Computed values

Compound	Space group	Theory	Result
orthorhombic TiW3	Immm	r²SCAN	surface energy of the lowest termination of the easiest face 2.37 J/m²
trigonal NaSb4Te7	P-3m1	r²SCAN+rVV10	surface energy of the lowest termination of the easiest face 0.16 J/m²; work function of the lowest termination of the easiest face 4.89 eV
rhombohedral Hf3Zr9O4	R32	r²SCAN	surface energy of the lowest termination of the easiest face 1.64 J/m²; work function of the lowest termination of the easiest face 3.74 eV